Simulation summary

When Ba3Fe2GeO9 [P-3m1] is calculated with DFT (PBEsol) (remark: without LO-TO splitting), the highest Γ-point phonon frequency is 633 cm^-1. We ran DFT-LDA on InCoS2 [#166] (remark: without LO-TO splitting) and found that its highest Γ-point phonon frequency is 395 cm^-1. When Sr2Pt6Si [#12] is calculated with DFT (PBEsol) (remark: without LO-TO splitting), the highest Γ-point phonon frequency is 371 cm^-1. We ran PET-OMat-S (machine-learned potential) on PdPt6Ni5 [Immm] (remark: without LO-TO splitting) and found that its highest Γ-point phonon frequency is 236 cm^-1. We ran PET-OMat-S (machine-learned potential) on HfSiC2 [#156] (remark: without LO-TO splitting) and found that its highest Γ-point phonon frequency is 833 cm^-1. When In4GeS3 [I4/mmm] is calculated with MACE-MPA-0 (machine-learned potential) (remark: without LO-TO splitting), the highest Γ-point phonon frequency is 197 cm^-1. When Ni5Cu3 [#65] is calculated with MACE-MPA-0 (machine-learned potential) (remark: without LO-TO splitting), the highest Γ-point phonon frequency is 259 cm^-1. When Cu2ZnTiS2Se2 [#42] is calculated with PET-MAD-S 1.6 (machine-learned potential) (remark: without LO-TO splitting), the highest Γ-point phonon frequency is 390 cm^-1. When C3H20Cl2N2O5Pt [P-1] is calculated with rVV10 (remark: without LO-TO splitting), the highest Γ-point phonon frequency is 3606 cm^-1. We ran MACE-MPA-0 (machine-learned potential) on SrLi6Zn4 [#187] (remark: without LO-TO splitting) and found that its highest Γ-point phonon frequency is 334 cm^-1. We ran PET-MAD-S 1.6 (machine-learned potential) on Ni3AuO [#221] (remark: without LO-TO splitting) and found that its highest Γ-point phonon frequency is 508 cm^-1. When Sr2Pt3ZnSb4 [P-4m2] is calculated with DFT (PBEsol) (remark: without LO-TO splitting), the highest Γ-point phonon frequency is 186 cm^-1.